When the band of the bend of OH bonded to Si (the higher in wavenumber of 2 such; one mode per cell) at the reacting site before the step Al-O-H* + Hf(NMe2)4 → Al-O-Hf(NMe2)3* + HNMe2 (earlier: AlMe3 monomer binds at O-H and loses Me as CH4, then H2O replaces the grafted group's Me with OH, releasing CH4 (twice)) on α-cristobalite SiO2(101) surface with 4.9 single silanol groups per nm² (1.6 nm² cell) is calculated with rev-vdW-DF2 (remark: not checked against measurements), the absolute IR intensity A per cell (E-field perpendicular to the surface) is 2.7 km/mol.

We ran PBEsol on the band of the bend of OH bonded to three La (mixed with the antisymmetric La-O stretch of OH bonded to three La; the 6th highest in wavenumber of 6 such; 6 modes per cell) on hydroxylated hexagonal La2O3(0001) surface with 10.0 OH/nm² (1.2 nm² cell) (remark: not checked against measurements; one of several forms of this termination) and found that its absolute IR intensity A per cell (E-field perpendicular to the surface) is 15 km/mol.

We ran PBEsol on the band of the scissor of SiH2 bonded to C and Cl (one mode per cell) at the reacting site after the step SiH2Cl2(g) → SiH2Cl* + Cl* (at the two atoms of one dimer (bare Si and bare C)) on Si(001)-2×1 with all other surface sites capped by H (2.4 nm² cell) (remark: not checked against measurements; the product may have lower forms) and found that its absolute IR intensity A per cell (E-field perpendicular to the surface) is 2.2 km/mol.

When the band of the symmetric C-H stretch of CH3 bonded to three Mo (one mode per cell) at the reacting site after the step AlMe3 → AlMe2* + Me* on bare Mo(110) surface (1.1 nm² cell) is calculated with PBEsol (remark: not checked against measurements; the product may have lower forms), the absolute IR intensity A per cell (E-field perpendicular to the surface) is 0.6 km/mol.